Computed values

When a freestanding (010)-oriented monoclinic ZrO₂ (P21/c) thin film with a thickness of 6 cation layers (2×1 surface cell, no adsorbates) is calculated with r2SCAN+rVV10 (remark: not checked against measurements), the mean bond length in cation plane 1 from each surface, averaged over both sides is 2.092 Å, the mean bond length in cation plane 2 from each surface, averaged over both sides is 2.145 Å and the mean bond length in cation plane 3 from each surface, averaged over both sides is 2.136 Å. When the reaction SiH2(g) → SiH2* (addition to dangling bonds; the Si atom bridges the two sites) at the two atoms of one dimer (bare Ge and bare Ge) on otherwise hydrogen-covered silicon (001)-(2×1) surface (2.36 nm² simulation cell) is calculated with rev-vdW-DF2//r2SCAN+rVV10 (remark: not checked against measurements; a structure isn't fully relaxed; other bonds change too; the product isn't quite the equation's), the reaction energy relative to the separated reactants is -2.23 eV. When the gas-phase dissociative ionization e⁻ + NiCl2(NHMe2) → NiCl(NHMe2) + Cl⁺ + 2 e⁻ is calculated with B2GP-PLYP-D3(BJ)//ωB97X-D3(BJ) (remark: not checked against measurements), the E_th (thermochemical, 0 K) is 15.78 eV. We ran LAK on r2SCAN geometries on an O atom (bonded to 3 In and 1 Zn at 1.99 to 2.21 Å) in amorphous In-Zn oxide (In:Zn = 2:1) (defect-free, quenched sample 1) (remark: such values missed their lab check; a learned potential made the glass) and found that its electric quadrupole coupling constant C_Q of the O-17 nucleus is 1.69 MHz. When an O atom (bonded to 2 Ga and 2 Zn; 2.61 Å from the defect) at an O vacancy (charge 0; the missing O was bonded to 1 In, 2 Ga and 1 Zn; nearest metals In at 1.2 Å, Ga at 1.7 Å, Ga at 2.3 Å, Zn at 2.6 Å and In at 3.6 Å) in amorphous InGaZnO₄ cooled from the melt at 270 K/ps is calculated with r²SCAN (remark: not checked against measurements; a learned potential made the glass; with the core hole its sign may differ), the initial-state O 1s core-level shift (CLS) from the mean O binding energy in the defect-free film is -0.20 eV and the initial-state chemical shift of the O 1s XPS binding energy from the same atom's defect-free value is 0.14 eV. When gaseous SiH3O (name: siloxy radical) is calculated with CCSD(T)//ωB97X-D3(BJ), the adiabatic electron affinity (EA_a) is 3.27 eV. We ran optB88-vdW//rev-vdW-DF2 on CH3CH(CH2)NCHCNC(CH2)CH3 adsorbed on Ni-terminated δ-Ni2Si(100) (axes b < a < c) (remark: the same calculation in rev-vdW-DF2 missed its lab check) and found that its ΔE_form with CH₄, NH₃ and H₂ gases as the energy reference is 7.75 eV. When the reaction Hf(NMe2)4 → C8H23HfN4* + H* (by C-H scission; Hf(NMe2)4 = tetrakis(dimethylamido)hafnium) at a full inhibitor layer of isopropanol (bound by iPrOH → C3H7O* + ½ H2; 4.0 per nm²) on clean W(110) (1.48 nm² periodic slab model) is calculated with r2SCAN+rVV10 (remark: not checked against measurements; other bonds change too), the ΔE_r for forming the adsorbed products from the non-interacting reactants is -0.67 eV. When TiF₂(NH₂) → TiF₂ + NH₂ (gas phase) is calculated with PBE0-D3(BJ)//ωB97X-D3(BJ) (remark: not checked against measurements), the BDE at 0 K is 4.02 eV. We ran ωB97M-V//ωB97X-D3(BJ) on the gas-phase dissociative electron attachment e⁻ + YHEt2 → YEt2⁻ (rearranged) + H (remark: not checked against measurements) and found that its E_th (thermochemical, 0 K) is 2.42 eV. When the etch step (*Ge)(*Si)(*SiF)SiF + F2(g) → (*Ge)(*Si)SiF2 + *SiF2 (F2 breaking the Si-Si dimer bond; Ge in place of one of the site's Si neighbours) on (2×1)-reconstructed Si(100) carrying one F on every dimer atom (in-plane supercell area: 1.18 nm2) is calculated with HSE06-D3(BJ)//r2SCAN+rVV10 (remark: not checked against measurements), the reaction energy from the separated reactants to the product is -8.25 eV. We ran RPBE on r2SCAN geometries on Co diffusing interstitially in Ti (P6₃/mmc) (remark: not checked against measurements; a lower path may be missing; activation energies built on it missed their lab check) and found that its migration energy along [001] is 0.05 eV and its E_m (3D), upper bound is 0.20 eV. When the reaction Mo(C6H6)* + H2 → MoH(C6H6·H)* on amorphous Al₂O₃ surface model with OH at 7.2 nm⁻² and a bound Mo(C₆H₆) species produced from Mo(C₆H₆)₂ with loss of C₆H₆ (1.11 nm² periodic slab model) is calculated with HSE06-D3(BJ)//r2SCAN+rVV10 (remark: not checked against measurements; a lower path may exist; one patch of a glass that a learned potential made; the precursor's own reaction is doubtful; the slab has a lower form), the activation energy E_a referenced to the adsorbed state is 1.09 eV and the ΔE_TS (vs. separated reactants) is 0.70 eV. When Ge on Ga's site next to a vacancy of Ga in β-Ga2O3 (C2/m) (in its lowest form at each charge) is calculated with r²SCAN (remark: not checked against measurements), the lowest of the three principal elastic dipole components, charge -2, Fermi level pinned to the VBM (positive = lattice dilation) is -13.2 eV, the middle of the three eigenvalues of the elastic dipole P, charge state q = -2, Fermi level pinned at the VBM, P > 0 for expansion is 3.4 eV and the largest principal elastic dipole component, q = -2, Fermi level referenced to and set at the VBM (positive sign for lattice dilation) is 7.2 eV. We ran B2GP-PLYP-D3(BJ)//ωB97X-D3(BJ) on the gas-phase dissociative ionization e⁻ + IrCp(CO)(NMe3) → IrCp(NMe3) + CO⁺ + 2 e⁻ (remark: not checked against measurements) and found that its E_th (thermochemical, 0 K) is 17.21 eV. When a surface Cu atom (bonded to 9 Cu, and to Ge of the adsorbate; level with the adsorbate-free surface's top heavy atom; one of 2 alike) beside intact adsorbed Ge2H6 on clean Cu(111) (adsorption density 1.14 nm⁻²) is calculated with PBEsol ΔSCF on r2SCAN+rVV10 geometries (remark: its lab check passed, but had no case like this; partly dissociated, with a bond stretched by over 18%; at best metastable, as a reacted form is lower), the Fermi-referenced Cu 2p3/2 XPS binding energy calibrated to a single measured peak is 932.62 eV and the Cu 2p3/2 CLS relative to the substrate component is -0.19 eV.